DFT results

Formula, Space group, Functional, Elastic constant C33 [GPa], Elastic constant C44 [GPa], Poisson's ratio (Hill average)
tetragonal HfTaGe, "I4/mmm, tetragonal", DFT (PBEsol), 337.9, 79.95, 0.321